At the PBEsol level, Li incorporated on the Mg sublattice (site 1 of 2) in ordered Mg0.8Zn0.2O (C2/m, no. 12) (12.5% Li doping) (remark: doubtful: the moment doesn't fit the electron count, so bands are partly filled on this k-mesh) shows a cell spin magnetic moment of 0.662 Bohr magnetons and a maximum site-projected spin moment of 0.085 Bohr magnetons. According to LDA, Ta incorporated on the Ti sublattice in rutile TiO2 (P4_2/mnm, no. 136) (1/8 substitution) (remark: doubtful) has a cell spin magnetic moment of 0.222 Bohr magnetons and a maximum site-projected spin moment of 0.026 Bohr magnetons.